First-principles data

MVS gives a (112̄0)-oriented surface of CaCu₃ intermetallic (space group R3̄m) (4.1 Å thick film) a WF of 3.86 eV.
r²SCAN gives potassium iron ruthenium sulfide (K₂FeRuS₆) (space group R3m) a formation energy per atom of -0.60 eV per atom.
SG4 predicts that a neutral Ag vacancy (VAg) in AgAu₃Sn intermetallic (space group C2/c) (30-atom simulation cell) has a mean density of states in a window of roughly ±0.4 eV centred on EF of 0.300 states/eV per atom.
GGA-PBEsol predicts that a (110)-oriented surface of MnCo₃Al₄ intermetallic (space group P4/mmm) (6.0 Å thick film) has a WF of 4.88 eV.
GGA-PBEsol predicts that the (100) surface of ScRh2Si (space group I4/mmm) (8.2 Å film) has a calculated E_gap of 0.00 eV.
GGA-PBEsol predicts that a La substitutional on Ba (LaBa) in BBaSe₄Y (space group P2₁/m) (substituted fraction x = 1/8) has a substitution energy E_sub of 1.06 eV.
HSE gives indium gallium phosphide (In₃Ga₄P₇) (space group R3m) a calculated largest gap near EF of 1.659 eV and a calculated energy of the lowest unoccupied state relative to the highest occupied state of 1.659 eV.
DFT-LDA predicts that a neutral Pd-on-Ge antisite in Sr2Pd3Ge (space group R-3m) (24-atom cell) has a mean density of states in a window of roughly ±0.4 eV centred on EF of 0.386 states/eV per atom.